| Compound | System | Theory | Remark | Result |
|---|---|---|---|---|
| a single Ge adatom on Si(111), with one F on each top Si atom | - | HSE06//r²SCAN+rVV10 | the same calculation in r2SCAN+rVV10 missed its lab check on barriers; the adatom is metastable, as it's lower once it enters or rearranges the surface; an idealized termination | lowest-barrier direction's hop activation energy 0.165 eV |
| hydroxylated monoclinic ZrO2(-111), with 4.5 bridging OH per nm² | reaction O-H* + AlCl3 → O-AlCl2* + HCl (first ligand exchange), cell area 1.33 nm² | r²SCAN+rVV10 | - | new Al-O bond length in the product 1.71 Å |